DFT results

DFT-r2SCAN predicts that BaCu9Si4 (space group I4/mcm) has an incompressibility of 130 GPa. DFT-HSE06 gives MgSbS2Cl (space group C2/m) a calculated direct gap E$_{g}$^dir of 2.85 eV, a calculated SOC-corrected band gap of 2.70 eV and a calculated direct band gap with SOC of 2.79 eV. DFT-r2SCAN predicts that BaAl$_{2}$ (space group P4/nmm, #129) has a shear modulus μ of 19.3 GPa, a Young's modulus (Y) of 46.5 GPa, a lateral contraction ratio ν of 0.20, a crystallographic density D$_{x}$ of 3.61 g/cm³, a K of 26.0 GPa and a universal elastic anisotropy (A$_{U}$) of 1.7. DFT-r2SCAN gives TiNb$_{2}$B$_{2}$ (space group P4/mbm, #127) an unscreened plasma energy of the conduction electrons of 4.45 eV, a smallest principal value of unscreened ħω_p of 4.30 eV, a ħω of the lowest plasmon of 22.20 eV, a fraction of incident sunlight absorbed by an opaque specimen of 43 %, a visible transmittance T$_{vis}$ at a film thickness of 10 nm of 20 % and a spectral width of the hyperbolic regime of 0.00 eV. DFT-r2SCAN gives CuAg$_{5}$ (space group P4/mmm, #123) a distance between the nearest copper and silver atoms of 2.69 Å and an Ag–Ag nearest-neighbor distance of 2.87 Å. DFT-r2SCAN predicts that La15GdO24 (space group C2) has a stiffness coefficient c$_{46}$ of -0.2 GPa. DFT-r2SCAN predicts that ZnIn (space group P6$_{3}$/mmc, #194) has a formation energy per atom of 0.01 eV per atom. DFT-r2SCAN predicts that Ca$_{3}$Mg$_{2}$Pt$_{3}$In (space group Amm2, #38) has an average atomic basin volume of calcium from Bader analysis of 13.8 Å3, an average atomic basin volume of magnesium from Bader analysis of 7.7 Å3, an average atomic basin volume of platinum from Bader analysis of 38.7 Å3 and an average atomic basin volume of indium from Bader analysis of 23.5 Å3. DFT-r2SCAN predicts that Sr3Ni2Ir7 (space group R-3m) has a DOS(E$_{F}$) (with SOC) of 0.92 per eV per atom. DFT-r2SCAN predicts that Ti$_{4}$AlC$_{2}$As (space group P-6m2, #187) (remark: metallic, and in good metals electrons carry most of the heat) has an electronic heat conductivity λ$_{e}$ at room temperature by the Wiedemann–Franz–Lorenz law of 22 W m-1 K-1, a ratio of bulk to shear moduli (K/G) of 1.72, a longitudinal sound velocity v$_{L}$ of 7.59 km s⁻¹, a shear wave velocity of 4.34 km s⁻¹, a Debye-averaged speed of sound of 4.82 km s⁻¹, a Debye temperature θ$_{D}$ of 601 K and a theoretical minimum κ$_{L}$ of 1.6 W m-1 K-1. DFT-r2SCAN predicts that HfPt6In (space group P4/mmm) has an In 5p PDOS per atom integrated over occupied states of 2.1 and an occupied In 5p band center relative to the Fermi level of -4.75 eV. r2SCAN+U gives U$_{2}$O$_{2}$Cl$_{5}$ (space group Cmmm, #65) an E(VB) − E(VB−1) in the spin channel of the valence-band maximum of 0.81 eV. r2SCAN+SOC gives VBi (space group Pmma) a MAE/V of 1.34 MJ/m³ and a MAE of 0.38 meV per magnetic atom. DFT-r2SCAN predicts that Ca$_{2}$Sc$_{2}$Sn$_{2}$O (space group I4/mmm, #139) has a magnitude of the O quadrupole coupling constant of 0.110 MHz and a highest zero-field quadrupole resonance frequency of the O nuclei of 0.033 MHz. DFT-r2SCAN gives Mg$_{4}$Ru$_{2}$GeSi (space group P-6m2, #187) a Ge-site V$_{zz}$ of 17.8 ×10²¹ V/m², a quadrupole asymmetry parameter for germanium of 0.00, a magnitude of the Ge quadrupole coupling constant of 84.5 MHz, a highest zero-field quadrupole resonance frequency of the Ge nuclei of 14.1 MHz, a Si-site V$_{zz}$ of 6.81 ×10²¹ V/m² and a quadrupole asymmetry parameter for silicon of 0.00. DFT-r2SCAN gives Co$_{3}$Pt (space group I4/mmm, #139) an incompressibility of 209 GPa.